Simulation summary

Tl-substituted SiGe (F-43m, 1.56% Tl occupancy on the Ge site, 3.7×10²⁰ cm⁻³) (ordered alloy, neutral dopants in a periodic supercell, undoped r2SCAN lattice parameters, without SOC) was studied in LAK on r2SCAN geometries (remark: not checked against measurements), where its EV − EF (undoped host with the same number of holes in jellium) equals 0.187 eV.